CuAlAsO (P4/nmm, tetragonal)
functional: r2SCAN meta-GGA
interband ε$_{2}$ at 3 eV: 13
interband ε$_{2}$ at 5 eV: 7.5